DFT results

Fr6Te2SeS (P3)
functional: DFT-PBEsol
volume: 47.3 A^3/atom

Na2CuBi (Cmcm)
functional: hybrid DFT (HSE06)
volume: 26.1 A^3/atom

BiGaO4 (Cmmm), +4.5% shear deformation between [100] and [001]
functional: DFT (r2SCAN)
remark: doubtful
minimum optical phonon frequency ω_min at the Γ point (imaginary modes negative): 86.71 1/cm

TaN (P-62m)
functional: PET-OMat-S (machine-learned potential)
minimum optical phonon frequency ω_min at the Γ point (imaginary modes negative): 153.8 1/cm

PbSrNa2I6 (R3)
functional: hybrid DFT (HSE06)
calculated E_gap: 4.19 eV

In3AgAs2S2 (P-4m2)
functional: DFT (LDA)
C44: 25.55 GPa
Hill-averaged Poisson ratio: 0.353
polycrystalline longitudinal elastic wave velocity v_l: 4.089 km/s
transverse elastic wave velocity in the polycrystal: 1.951 km/s
θ_D from the mean sound velocity: 222.1 K

CaMgO2 (Pmmn), +1.6% biaxial strain in the (001) plane
functional: DFT-PBEsol
minimum optical phonon frequency ω_min at the Γ point (imaginary modes negative): 39.68 1/cm
average ε_∞: 3.683
n_∞ (orientational average): 1.919

NbMo5PtAl (Pmm2)
functional: PET-MAD-S 1.6 (machine-learned potential)
bulk elastic modulus: 205 GPa